Crystal; System; Method; Remark; Mean ICOHP per F–Al bond, added F with 1 Al neighbours [eV]; avg. F-Al bond order from ICOBI, added F on 1 Al
AlN(0001), with NH2 on three in four of the top Al atoms and NH3 on the rest, after adsorbing 8.0 HF per nm²; 1.00 nm² cell; r2SCAN+rVV10; "from a provisional projection; the polar slab has an unscreened field"; -7.30; 0.56
a rearranged form of amorphous Al2O3 with OH, after replacing 3.6 OH per nm² by F; 1.11 nm² cell; r2SCAN+rVV10; "a rebuilt layer, which a real surface needn't reach; from a provisional projection; one patch of a glass that a learned potential made"; -7.13; 0.56
F-adsorbed Al(110) (θ = 2.2 F/nm², initially adsorbate-free surface); A = 0.90 nm² per surface cell; r2SCAN+rVV10; from a provisional projection; -7.08; 0.61